Task: estimate the r²SCAN result for NaFrF$_{2}$ in P4/nmm, tetragonal.
Answer: energy separation between the two highest valence bands 0.00 eV

Q: What does r²SCAN give for CrAcO$_{4}$Cl in C2/m, monoclinic?
A: The energy separation between the two highest valence bands is 0.26 eV.

Q: What does r²SCAN give for ordered Ga$_{0.25}$Al$_{0.75}$N in P-43m, cubic?
A: The energy separation between the two highest valence bands is 0.00 eV.

Q: What does r2SCAN+rVV10 give for GaAgTeS in I2$_{1}$2$_{1}$2$_{1}$, orthorhombic?
A: The energy separation between the two highest valence bands is 0.10 eV.

Task: estimate the r²SCAN result for Hg5O4Cl2 in Ibam.
Answer: energy separation between the two highest valence bands 0.00 eV

Q: What does r2SCAN+rVV10 give for C$_{15}$H$_{11}$BrO in P-1, triclinic?
A: The energy separation between the two highest valence bands is 0.11 eV.

Q: What does r²SCAN give for Zn$_{2}$NdPrSb$_{2}$O$_{2}$ in P4mm, tetragonal?
A: The energy separation between the two highest valence bands is 0.00 eV.

Q: What does r2SCAN+rVV10 give for C$_{15}$H$_{15}$IN$_{2}$O$_{4}$ in Cc, monoclinic?
A: The energy separation between the two highest valence bands is 0.00 eV.

Q: What does r2SCAN+rVV10 give for KAgCeBr6 in P-31c?
A: The energy separation between the two highest valence bands is 0.00 eV.

Task: estimate the r²SCAN result for Mg$_{9}$Ge$_{5}$ in R-3, rhombohedral.
Answer: energy separation between the two highest valence bands 0.20 eV

Q: What does r2SCAN+rVV10 give for C$_{10}$H$_{10}$N$_{8}$O$_{6}$S in C2/c, monoclinic?
A: The energy separation between the two highest valence bands is 0.00 eV.

Task: estimate the r²SCAN result for IrMgAgF$_{6}$ in P-31c, trigonal.
Answer: energy separation between the two highest valence bands 0.00 eV

Q: What does r2SCAN+rVV10 give for C$_{12}$H$_{12}$N$_{6}$O$_{2}$ in P2$_{1}$/c, monoclinic?
A: The energy separation between the two highest valence bands is 0.00 eV.

Q: What does r2SCAN+rVV10 give for orthorhombic C₅H₉DyN₂O₈ in C222₁?
A: The energy separation between the two highest valence bands is 0.01 eV.

Task: estimate the r²SCAN result for BaBiNbO6 in P-31c.
Answer: energy separation between the two highest valence bands 0.00 eV

Task: estimate the r²SCAN result for K2Al2Sb2O7 in P-3m1.
Answer: energy separation between the two highest valence bands 0.26 eV

Task: estimate the r2SCAN+rVV10 result for C$_{4}$H$_{7}$O$_{3}$N in Pc, monoclinic.
Answer: energy separation between the two highest valence bands 0.00 eV

Task: estimate the r2SCAN+rVV10 result for C$_{4}$H$_{16}$CaCl$_{2}$N$_{8}$O$_{4}$ in P2$_{1}$/c, monoclinic.
Answer: energy separation between the two highest valence bands 0.00 eV

Task: estimate the r²SCAN result for TmDy$_{2}$Li$_{3}$Se$_{6}$ in C2/m, monoclinic.
Answer: energy separation between the two highest valence bands 0.00 eV

Task: estimate the r2SCAN+rVV10 result for ordered SrSe$_{0.2}$S$_{0.8}$ in C2/m, monoclinic.
Answer: energy separation between the two highest valence bands 0.00 eV

Task: estimate the r2SCAN+rVV10 result for CaBaPCl in R3m, rhombohedral.
Answer: energy separation between the two highest valence bands 0.00 eV

Task: estimate the r2SCAN+rVV10 result for SrRbCsI$_{4}$ in I4mm, tetragonal.
Answer: energy separation between the two highest valence bands 0.00 eV

Q: What does r2SCAN+rVV10 give for AgBa$_{2}$Sb in Fm-3m, cubic?
A: The energy separation between the two highest valence bands is 1.33 eV.

Task: estimate the r2SCAN+rVV10 result for Nd3Au3Sb4 in I-43d.
Answer: energy separation between the two highest valence bands 0.00 eV

Task: estimate the r2SCAN+rVV10 result for Al$_{2}$CaTe$_{4}$ in I422, tetragonal.
Answer: energy separation between the two highest valence bands 0.00 eV

Q: What does r²SCAN give for lead zirconate (PbZrO$_{3}$) in P2$_{1}$/c, monoclinic?
A: The energy separation between the two highest valence bands is 0.00 eV.

Q: What does r²SCAN give for PaAg$_{3}$F$_{8}$ in I4/mmm, tetragonal?
A: The energy separation between the two highest valence bands is 0.00 eV.

Q: What does r²SCAN give for UTl$_{2}$F$_{8}$ in I4/mmm, tetragonal?
A: The energy separation between the two highest valence bands is 0.26 eV.

Q: What does r2SCAN+rVV10 give for C$_{8}$H$_{10}$BrN$_{3}$O$_{2}$ in Cc, monoclinic?
A: The energy separation between the two highest valence bands is 0.00 eV.

Task: estimate the r²SCAN result for LaRb$_{3}$O$_{3}$ in Imma, orthorhombic.
Answer: energy separation between the two highest valence bands 0.00 eV

Q: What does r2SCAN+rVV10 give for Rb$_{3}$SbO$_{4}$ in I-42m, tetragonal?
A: The energy separation between the two highest valence bands is 0.03 eV.

Q: What does r2SCAN+rVV10 give for YNa$_{2}$Cl$_{5}$ in Cmcm, orthorhombic?
A: The energy separation between the two highest valence bands is 0.15 eV.